regular C-C bond with an additional N near the polar 4H-SiC/SiO2 interface (model 4), depth 1.1 Å in the 4H-SiC, SiO2 on Si-face (0001), interface 1; HSE06 (remark: one site in one model; shallow levels aren't counted; the passivant doesn't stay bonded at the defect; the defect moves or rebonds away from this site; includes a wider rearrangement of the stack); stable charge state q at EF = EV (4H-SiC): 1 e; stable charge state for EF at the 4H-SiC conduction band minimum: -1 e